[r2SCAN+SOC] Sc2Ti2BiSb [Cmmm, No. 65] (remark: doubtful: it includes the strain energy of another functional's geometry): energy relative to the I4mm order = 1.751 meV/atom